Simulation summary

At the GW (G0W0 from r2SCAN) level, NaSi2N3 [P31] shows a calculated band gap Eg of 5.2 eV. At the r2SCAN level, tungsten oxide (WO3) [P31m] shows an incompressibility of 133 GPa. Experimentally, WO3 (P21/c) has a bulk modulus of 27 GPa. At the r2SCAN+rVV10 with HSE06 band edges level, P63mc GaN(10-10) with a Cmcm YGe(001) overlayer (remark: this method failed a lab check: a barrier's change between two metals on one substrate) shows an electron injection barrier of 0.930 eV and a hole injection barrier of 2.27 eV. At the r2SCAN+rVV10 level, the Fm-3m Xe(110)/F-43m HfPdSn(110) interface shows a work of separation of 0.267 J/m2, a smallest cross-interface atomic separation of 3.22 Å and an interfacial dipole of -1.37 eV. According to r2SCAN+rVV10, Pm-3m BaSnO3(110) on R-3c Ba3W2O9(01-12) has a work of separation of 1.26 J/m2, a smallest cross-interface atomic separation of 2.18 Å and an interfacial dipole of 0.340 eV. At the r2SCAN+rVV10 with HSE06 band edges level, V(110) on CaF2(110) (fluorite structure) shows an electron injection barrier of 2.88 eV. According to r2SCAN with HSE06 band edges, Zn on CdSe(0001) (remark: this method failed a lab check: a barrier's change between two contacts on one III–V crystal; this method failed a lab check: a barrier's change between two nitrides or other such compounds on Si or Ge) has an electron injection barrier of -0.0927 eV and a hole injection barrier of 1.51 eV. At the r2SCAN+rVV10 with HSE06 band edges level, NiAl(110) bonded to corundum-structured Al2O3(11−20) shows an electron injection barrier of 3.33 eV. At the r2SCAN level, the (101) facet of Cd3GeO5 [P4/nmm] shows an E_surf of 0.9 J/m2. According to r2SCAN+rVV10 with HSE06 band edges, P-4m2 Ga2AsP(001) [zincblende (100)] on a Pnma CuSbS2(001) substrate has a hole barrier from Ga2AsP into CuSbS2 of 0.00514 eV and an electron barrier from CuSbS2 into Ga2AsP of 0.125 eV. According to r2SCAN+rVV10, the P-6m2 TaN(10-11)/P63/m Si3N4(10-10) interface has a smallest cross-interface atomic separation of 2.35 Å and an interfacial dipole of 0.145 eV. According to r2SCAN+rVV10 with HSE06 band edges, the PtSe2/Bi2Te2S vdW heterojunction has an electron barrier from Bi2Te2S into PtSe2 of 0.868 eV. At the r2SCAN+rVV10 level, the Pm-3m FeCo(110)/Fd-3m C(110) interface shows a smallest cross-interface atomic separation of 2.07 Å. At the HSE06 + spin-orbit coupling level, the interface of InxGa1−xSb (x = 0.1875) with InxAl1−xSb (x = 0.25) (substrate: GaSb(001)) shows an electron barrier from In0.1875Ga0.8125Sb into In0.25Al0.75Sb of 0.532 eV, a hole barrier from In0.1875Ga0.8125Sb into In0.25Al0.75Sb of 0.305 eV, a calculated Eg(In0.1875Ga0.8125Sb) of 0.425 eV and a calculated Eg(In0.25Al0.75Sb) of 1.26 eV. According to r2SCAN, the (211) facet of Pt2Er Laves phase has a workfunction of 4.1 eV. At the r2SCAN+rVV10 with HSE06 band edges level, F-43m ZnSe(100) on a P63/mmc CuAlO2(10-10) substrate shows a hole barrier from ZnSe into CuAlO2 of 1.26 eV and an electron barrier from CuAlO2 into ZnSe of 0.0950 eV. According to r2SCAN+rVV10 with HSE06 band edges, R-3m NiCl2(0001) on a R-3c InF3(01-12) substrate has a hole barrier from NiCl2 into InF3 of 2.50 eV and an electron barrier from InF3 into NiCl2 of 0.300 eV. At the r2SCAN+rVV10 level, Al2Si8C9O [P21] shows an enthalpy of formation of -0.5 eV atom⁻¹. At the r2SCAN level, the Ti-Ni-Pt-Al compound TiNi3PtAl [I4/mmm] (partner: Cu(001)) shows a work of adhesion at the interface with Cu(001) calculated with the r2SCAN functional of 4.00 J/m2 and a wetting ratio with the copper (001) surface calculated using the r²SCAN meta-GGA of 1.14. According to r2SCAN+rVV10 with HSE06 band edges, Fm-3m Rb2Te(111) on a P-3m1 SrMg2N2(0001) substrate has a hole barrier from Rb2Te into SrMg2N2 of -1.38 eV and an electron barrier from SrMg2N2 into Rb2Te of -1.80 eV. At the r2SCAN+rVV10 with HSE06 band edges level, F-43m HoNiSb(110) on a Fm-3m SrS(100) substrate (remark: 4f levels left out) shows a hole barrier from HoNiSb into SrS of 2.33 eV and an electron barrier from SrS into HoNiSb of -0.672 eV. At the r2SCAN+rVV10 level, the Fm-3m Pt(111)/Fm-3m La(111) interface shows a work of separation of 4.45 J/m2, a smallest cross-interface atomic separation of 2.63 Å and a Φ(Pt) − Φ(La) of 2.39 eV. At the r2SCAN+rVV10 level, Tl3Ga5O12 [Pc] shows an enthalpy of formation of -1.6 eV atom⁻¹. At the r2SCAN+rVV10 level, the F-43m CuBr(110)/F-43m ZnSe(110) interface shows a work of separation of 0.725 J/m2, a smallest cross-interface atomic separation of 2.32 Å and an interfacial dipole of 0.0872 eV.